Measurements on LiH (Fm-3m) find a bulk modulus of 33.1 GPa (0 K, adiabatic, 7Li isotope). With vdW-DF-cx, we obtain for NaCl-type lithium hydride an incompressibility of 34 GPa.